{"compound": "amorphous InGaZnO4 (a-InGaZnO4)", "system": "O atom (of a hydroxyl; neighbours Ga at 1.96 Å (which has 5 O), Zn at 2.12 Å (4 O), In at 2.40 Å (5 O); H at 0.996 Å; 1.0 Å from the defect) at interstitial H (charge +1; as a hydroxyl; nearest metals Ga at 2.5 Å, Zn at 2.6 Å, Zn at 2.7 Å, In at 2.7 Å and Zn at 3.1 Å)", "method": "r2SCAN meta-GGA", "remark": "such values missed their lab check; a learned potential made the glass; the sign means little, as η is near 1", "quadrupole coupling C_Q of ¹⁷O [MHz]": 4.73, "field-gradient asymmetry η": 0.93}